First-principles data

the gas-phase dissociative electron attachment e⁻ + Ta(O)H(OiPr)2 → Ta(O)H(OiPr)⁻ + OiPr was studied in PBE0-D3(BJ)//ωB97X-D3(BJ) (remark: not checked against measurements), where its thermochemical threshold Eth(0 K) equals 4.33 eV.